First-principles data

Compound  Symmetry  System  Method  Surface energy per unit area [J/m2]
KICl₂(112̄0)  P6₃/mmc  7.5 Å slab  SevenNet-0 (machine-learned potential)  0.09